Computed values

1. ScCu8Sn3 (space group P3m1), neutral Sn-on-Cu antisite (site 2 of 4), 36-atom cell: r2SCAN electronic density of states near the Fermi level (within about 0.4 eV) 0.346 states/eV per atom
2. fluorite-type PtSn2, Zr substituting for Sn (Zr_Sn), on 1 of 16 sublattice sites: HSE06 electronic density of states near the Fermi level (within about 0.4 eV) 0.292 states/eV per atom